a learned potential predicts that non-crystalline Si0.73Al0.17Ti0.1O1.101N0.542 has a mass density ρm of 2.704 g/cm3, a total atom concentration of 78.125 atoms/nm³ and a mean coordination of the cations of 4.098.